When the gas-phase dissociative electron attachment e⁻ + TiCpBr3 → TiBr3⁻ + Cp is calculated with ωB97M-V//ωB97X-D3(BJ) (remark: not checked against measurements; far from the other functionals), the thermodynamic threshold energy at 0 K is 0.55 eV.
When ion-pair production in the gas phase (e + SCl2 → SCl⁺ + Cl⁻ + e) is calculated with CCSD(T)//ωB97X-D3(BJ) (remark: not checked against measurements), the thermodynamic threshold energy at 0 K is 8.58 eV.
When the reaction tmeda* → CH3N(CH3)CH2CHN(CH3)CH3* + H* on Al/Ni-terminated NiAl(110) (tmeda: tetramethylethylenediamine) is calculated with harmonic transition-state theory on rev-vdW-DF2 (remark: this method missed its lab check on barriers), the log10 of the forward rate constant in s⁻¹ at 200 °C is 2.1, the log10 of the forward rate constant in s⁻¹ at 300 °C is 4.1, the log10 of the forward rate constant in s⁻¹ at 400 °C is 5.5, the log10 k_b (s⁻¹ per site, unit coverages) at 300 °C is 5.2 and the log10 of the reactive sticking coefficient at 300 °C is -2.9.
When the gas-phase reaction InCl2(NC4H8)⁻ → InCl2 + NC4H8⁻ (ligand: pyrrolidino) is calculated with ωB97M-V//ωB97X-D3(BJ) (remark: not checked against measurements), the energy of dissociation at 0 K is 3.65 eV.